Simulation summary

Task: estimate the PBEsol result for strontium-doped Hf0.5Zr0.5O2 in the polar Pca2_1 phase, Sr on 3.12% of cation sites with compensating V_O on 1.56% of O sites (-3% biaxial strain relative to the polar phase's (001) plane, lowest-energy orientation for this phase, one Zr16Hf15SrO63 SQS cell) (remark: not checked against measurements).
Answer: calculated energy band gap (counting any defect levels) 3.68 eV

Task: estimate the LAK on r2SCAN geometries result for an In atom (bonded to 6 O at 2.11 to 2.30 Å) in amorphous In-Ga-Zn-O (In:Ga:Zn = 3:1:1) (quenched, defect-free, sample ID 7) (remark: such values missed their lab check, which had only other elements; a learned potential made the glass).
Answer: nuclear quadrupole interaction constant C_Q(¹¹⁵In) 184 MHz